First-principles data

At the HSE06-D3(BJ)//r2SCAN+rVV10 with a CCSD(T) cluster correction level, the etch step (*Si)2(*SiF)Si• + CF4(g) → (*Si)2(*SiF)SiF + CF3(g) (the dangling bond taking F from CF4) on F-terminated Si(100)-(2×1), one F per dimer atom (1.18 nm² slab cell) (remark: not checked against measurements) shows a ΔE_ads before reaction (negative if bound) of -0.15 eV, an energy of reaction between the separated reactants and the separated products of -0.11 eV, a reaction energy to the adsorbed products, referenced to the separated reactants, excluding desorption of -0.28 eV and an E_des of the gaseous product of 0.17 eV.